Computed values

[LDA] vacancy-compensated, anion-doped Pca2₁ Hf0.5Zr0.5O2 with N on 3.12% of anion sites and 1.56% of O sites empty, (001)-oriented film, ε = -2% (biaxial), one Hf16Zr16O61N2 special quasirandom structure, monodomain, x1 along the long cell axis, x3 along P referenced to fluorite (remark: not checked against measurements): piezoelectric modulus e31 = -0.42 C/m2, piezoelectric modulus e32 = -1.47 C/m2, piezoelectric modulus e15 = 0.06 C/m2, piezoelectric modulus e24 = 0.86 C/m2
[r2SCAN+rVV10//rev-vdW-DF2] dissociation of adsorbed NiCl2 into adsorbed NiCl and Cl on Ni/Si-terminated NiSi(111) with 5.2 preadsorbed I atoms per nm², simulation cell of 1.16 nm² in the surface plane (remark: the same calculation in rev-vdW-DF2 missed its lab check on clean surfaces' barriers; the barrier may be too high, as the path starts above the reactants' lowest state; the saddle has no imaginary mode on a rigid slab; the layer rearranges into a higher form than its reference, and a lower one may exist; any barrier to entering the layer is left out; the saddle is mainly another motion than the bond's breaking): ETS − E(gas-phase reactant) = -2.24 eV
[harmonic transition-state theory on r2SCAN+rVV10//rev-vdW-DF2] decomposition of Rh(CH2CHCH2)(CO)2* to Rh(CH2CHCH2)(CO)* + CO* on CH3-covered Al/Rh-terminated RhAl(110) at 5.9 CH3/nm², simulation cell of 1.01 nm² in the surface plane (remark: the same calculation in rev-vdW-DF2 missed its lab check on clean surfaces' barriers; the saddle has no imaginary mode on a rigid slab; may be too fast, as any rise to the separated fragments isn't counted): log10(kf/s⁻¹) at 200 °C = 8.9, log10(kf/s⁻¹) at 300 °C = 9.6, log10(kf/s⁻¹) at 400 °C = 10.0, log10(reaction probability per collision from the gas) at 300 °C, site blocking by the layer ignored = 0.0
[RPBE//rev-vdW-DF2] the reaction Ru(cymene)(tmm)* → Ru(cyclo[C(C(CH3)2)CHCHC(CH3)CHCH])(tmm)* + H* on Ru(0001) precovered with 10.1 H per nm², 1.59 nm² cell, cymene: p-cymene, tmm: trimethylenemethane (remark: the search may have missed a lower arrangement of the layer; any barrier to entering the layer is left out): ETS − E(gas-phase reactant) = 1.91 eV
[HSE06] hafnium zirconate [Pc], Ta_Hf-Si_Hf associate, ordered alloy, ground-state structure in each charge state (remark: it may have changed its form; not checked against measurements): change in defect formation energy at -2% biaxial strain in the (001) plane for charge state +1, with the Fermi level at the VBM = -174 meV
[transition-state theory on r2SCAN+rVV10] vitreous Na2Si2O5, reaction Si-O + HF → Si-F + H-O of one molecule with one Si-O bond, site selected as typical, Si–O distance 1.61 Å, first shell of 4 O for the attacked Si and 2 Si for the leaving O, Si–O–Si = 162° (remark: not checked against measurements; a learned potential made the glass; other bonds change too; the search is unsure in glasses with a metal; leaves out any barrier to the bond's final parting; a higher saddle may lie on the way; no tunnelling or back reaction): common logarithm of the rate per bond in s⁻¹ at sorption equilibrium with 1 bar of gas at 400 °C = -1.0, common logarithm of the rate per bond in s⁻¹ at sorption equilibrium with 1 bar of gas at 900 °C = 1.7
[r2SCAN+rVV10 on r2SCAN geometries] an extra Ni atom in amorphous Nb2O5, charge +3, Fermi level at mid-gap, mean over cells' lowest sites (remark: not checked against measurements; a learned potential made the glass): insertion energy relative to bulk Ni = -1.07 eV, solution energy (atomic Ni reference) = -5.91 eV
[r2SCAN on r2SCAN+rVV10 geometries] silanol-terminated SiO2 (α-cristobalite, (101) face) with 4.9 single ≡Si–OH sites per nm², N atom (in a molecule with no bond to the surface; bonded to 2 C and Ta; one of 5 alike) of intact adsorbed Ta(NMe2)5, areal coverage of 0.61 per square nanometer (remark: at best metastable, as a reacted form is lower): Bader charge on N in the ground state = -1.26 e, Bader charge on core-ionised N, counting the hole's positive charge = -1.19 e, Bader electrons gained by the adsorbate upon core-hole creation (overestimates the charge transfer) = 0.05, range of initial-state N 1s core-level shifts among like atoms (max − min) = 0.52 eV
[r2SCAN] amorphous In-Ga-Zn oxide (In:Ga:Zn = 2:3:1), O atom (bonded to 2 In and 1 Ga; to 2 In, 1 Ga and 1 Zn without the defect; 2.96 Å from the defect) at an O vacancy (charge 0; the missing O was bonded to 3 In and 1 Ga; nearest metals In at 1.7 Å, In at 2.3 Å, Ga at 2.5 Å, Ga at 2.8 Å and In at 2.8 Å) (remark: such values missed their lab check; a learned potential made the glass; the sign means little, as η is near 1): ¹⁷O quadrupolar coupling constant C_Q = 3.55 MHz, quadrupole asymmetry parameter η = 0.92
[HSE06 on r2SCAN geometries] amorphous Ga-Zn oxide (Ga:Zn = 1:5), Zn atom (bonded to 4 O; 3.27 Å from the defect) at interstitial H (charge -1; as H on metal; nearest metals Zn at 1.7 Å, Zn at 1.8 Å, Zn at 2.8 Å, Zn at 3.3 Å and Zn at 3.4 Å) (remark: such values missed their lab check; a learned potential made the glass; usually not the lowest form at this charge): ⁶⁷Zn quadrupole coupling constant (C_Q) = 19.9 MHz
[B2GP-PLYP-D3(BJ)//ωB97X-D3(BJ)] gas-phase dissociative electron attachment e⁻ + La(NEtMe)2(OH) → La(NEtMe)2⁻ + OH (remark: not checked against measurements): thermodynamic threshold energy at 0 K = 4.67 eV
[LAK on r2SCAN geometries] wurtzite CdS (P63mc) with Al on 6.25% of the Cd sites (1.2×10²¹ cm⁻³), periodic array of neutral dopants, at the undoped r2SCAN+rVV10 lattice, no spin-orbit coupling (remark: not checked against measurements): Fermi level relative to the conduction band minimum of the undoped host at the same electron concentration with a jellium background = 1.286 eV
[DD-PBE0 on HSE06 geometries] magnesium monoxide, Na_Mg-B_Mg associate, charge -1, spin 1/2, about Cs symmetry, nucleus: O with 5 Mg at 1.96 to 2.05 Å, 2.76 Å from the atom with the most spin: Fermi contact hyperfine coupling a_iso of ¹⁷O = -38.7 MHz, anisotropic ¹⁷O hyperfine coupling constant b (A∥ = a + 2b) = -4.15 MHz, ¹⁷O NQCC = 1.60 MHz, site spin magnetisation (Voronoi-cell integration) = 0.037 electrons
[ωB97X-D3(BJ)] gaseous V(O)Et3⁻, doublet, anion of: triethyloxovanadium: Hirshfeld charge on V = 0.36 e, Hirshfeld charge on O = -0.45 e, least positive Hirshfeld charge on one ethyl ligand = -0.31 e, most positive Hirshfeld charge on one ethyl ligand = -0.29 e, spin population (Hirshfeld) of the vanadium atom = 0.98, spin population (Hirshfeld) of the oxygen atom = -0.05
[HSE06 on r2SCAN+rVV10 geometries] 12.5 cat.% La-doped monoclinic (P21/c) HfO2 with charge-compensating vacancies on 3.12% of the oxygen sites and the dopants filling consecutive cation planes perpendicular to the c axis of the polar phase, Hf28La4O62 supercell, zero stress (remark: not checked against measurements; the polar phase is strongly distorted): energy referenced to the polar Pca21 structure = -19.3 meV per formula unit
[RPBE//rev-vdW-DF2] atomic I on the (111) facet of Ir precovered with 1.9 MeCp ligands per square nanometre, simulation cell of 1.61 nm² in the surface plane (remark: the same calculation in rev-vdW-DF2 missed its lab check on clean surfaces; the clean surface's cell may differ in width): change in adsorbate binding energy from the clean surface (positive = weakened, negative = strengthened) = 0.32 eV